{"compound": "the intermediate in the aqueous cleavage of the Si-C bond of SiF3-CH2SiH3 (a cluster model of SiC or SiCO) by F⁻ with NH4⁺", "system": "3 further explicit waters, etchant at 1 mol/L, its parts already together, associative path; at this point: adduct", "method": "ωB97M-V/SMD//B3LYP-D4", "Si-C Wiberg bond order (bond to the leaving group)": 0.70, "intrinsic atomic orbital charge on the central Si [e]": 1.89, "intrinsic atomic orbital charge on the leaving C [e]": -1.11, "Si-O Wiberg bond order (new bond)": 0.32}
{"compound": "first intermediate in the aqueous cleavage of the Si-C bond of SiF3-CH2NH2 (a cluster model of a low-k film, as made or after a plasma) by water", "system": "3 further explicit waters, in pure water, associative path; at this point: adduct", "method": "ωB97M-V/SMD//B3LYP-D4", "Si-C Wiberg bond order (bond to the leaving group)": 0.71, "intrinsic atomic orbital charge on the central Si [e]": 1.93, "intrinsic atomic orbital charge on the leaving C [e]": -0.60, "Si-O Wiberg bond order (new bond)": 0.70}